Simulation summary

rev-vdW-DF2//r²SCAN+rVV10 predicts that the reaction Al* + 3 F* + 3 SiI4(g) → Al vacancy + AlI3(g) + 3 SiFI3(g) at a top Al atom (originally bonded to 3 O and 3 F) on fluorinated alpha-Al2O3(0001), 15.3 F/nm² (1.37 nm² surface cell) (remark: r2SCAN+rVV10 missed its lab check on which materials etch) has an overall reaction energy, normalised to the number of atoms removed of 3.51 eV.
ωB97M-V//r²SCAN+rVV10 predicts that the reaction Al* + 3 F* + 2 CH4(g) → Al vacancy + AlF(CH3)2(g) + 2 HF(g) at a top Al atom (originally bonded to 5 F) on α-AlF3(11-20) (1.39 nm² cell) (remark: r2SCAN+rVV10 missed its lab check on which materials etch) has an overall reaction energy, normalised to the number of atoms removed of 7.73 eV.